DFT results

Crystal & Case & Functional & Minimum B-Ir distance [Å] & net Bader charge of the B solute atom [e] & Additional expansion perpendicular to the boundary plane vs. the clean boundary [Å] \\
\hline
B-decorated Σ9 (221)[1-10] symmetric tilt grain boundary in fcc Ir & interstitial solute, areal density 1.13 nm⁻² & DFT (r2SCAN) & 2.09 & 0.34 & 0.04 \\